DFT results

1. ScIn in P4/mmm, #123: optPBE-vdW near-Fermi-level density of states (DOS, window half-width ≈ 0.4 eV) 0.891 states/eV per atom
2. Pt₆SnPb₅ in R32, #155, -2.25% biaxial strain in the (0001) plane, other dimensions held: DFT (PBEsol) near-Fermi-level density of states (DOS, window half-width ≈ 0.4 eV) 0.425 states/eV per atom, elastic strain energy 18.71 meV per atom, average of the two in-plane principal stresses (tension taken as positive) -6.606 GPa